First-principles data

Formula, Symmetry, Theory, Result
Ge3As2P, C2/m, r²SCAN+rVV10, highest directional κ_L at room temperature (r2SCAN+vdW) 33.8 W/m·K
ZrScN₂, R3̄m, r²SCAN+rVV10, "minimum ħω_p over polarizations 6.35 eV; ω_p,mid/ω_p,max (principal values) 1; flat-surface solar absorptance 30 %; daylight transmittance at a film thickness of 10 nm 90 %; −ε_1/ε_2 at 633 nm 4.10; R at 633 nm 84 %"